Simulation summary

1. AsSbSeTe2, atomically thin sheet: PBEsol ionization energy 4.95 eV
2. Sb8Se6Te5S, atomically thin sheet, +3% equibiaxial in-plane strain: LDA (remark: doubtful) ionization energy 4.89 eV
3. SnO, atomically thin sheet: HSE06@PBE ionization energy 6.01 eV
4. ScSbSeTe2, sheet: r2SCAN (remark: doubtful) ionization energy 4.31 eV